With SOGGA, we obtain for Ti substituting for V (site 2 of 2) in V4InC2As [P-6m2] (1 in 16) a N(E) within ~0.4 eV of EF of 0.588 states/eV per atom.
Calculations on HgBiAs [P3m1] with MS-B86bl yield a N(E) within ~0.2 eV of EF of 0.252 states/eV per atom and an average electron speed at the Fermi level of 7.107 10⁵ m/s.